SiHCl3* → SiCl3* + H* on Ni/Si-terminated NiSi(111) with 1.9 Cp/nm² preadsorbed (surface cell area 1.54 nm²) was studied in harmonic transition-state theory on r2SCAN+rVV10//rev-vdW-DF2 (remark: the same calculation in rev-vdW-DF2 missed its lab check on clean surfaces' barriers; the saddle is mainly another motion than the bond's breaking; may be too fast, as any rise to the separated fragments isn't counted), where its log10 k_fwd (s⁻¹) at 200 °C equals 9.7, its log10 k_fwd (s⁻¹) at 300 °C equals 10.1, its log10 k_fwd (s⁻¹) at 400 °C equals 10.4 and its log10 of the unblocked reaction probability per gas-surface encounter at 300 °C (no blocking by the layer) equals -1.8.

Within harmonic transition-state theory on RPBE//rev-vdW-DF2, the reaction Hf(N(CH3)2)3(NH3)* → Hf(N(CH3)2)3(NH2)* + H* on Hf/N-terminated HfN(100) (remark: the barrier may be too low, as DFT didn't follow the whole path) is found to have a log10 k_fwd (s⁻¹) at 200 °C of 9.1, a log10 k_fwd (s⁻¹) at 300 °C of 9.6, a log10 k_fwd (s⁻¹) at 400 °C of 10.0 and a log10 of the reverse reaction rate per site in s⁻¹ at unit coverages and 300 °C of -9.7.